Simulation summary

crystal	case	functional	remark	N-H bond length, charge state 0 [angstrom]	harmonic N-H stretch wavenumber, charge state 0 [1/cm]	N-H stretch wavenumber with anharmonic correction, charge 0 [1/cm]	harmonic ν(N-D) at q = 0 [1/cm]	anharmonic stretch wavenumber of the N-D bond, charge 0 [1/cm]
an N dangling bond (backed by two Si) with added H near the interface of Si2N2O on Si(001)	4.7 Å into the amorphous Si2N2O from interface 2	r2SCAN	one site in one model; this method missed its lab check	1.011	3557	3409	2599	2519